1. *CH3OH → *CH3O + *H on C2H5*-precovered Ru(10-15), 5.9 C2H5* nm⁻², lateral cell area: 1.35 nm²: rev-vdW-DF2 (remark: not checked against measurements; the layer rearranges into a higher form than its reference, and a lower one may exist; the layer rearranges into a lower form than its reference; the layer has a lower arrangement that the search missed; the search may have missed a lower arrangement of the layer) energy of reaction with all species adsorbed separately -0.35 eV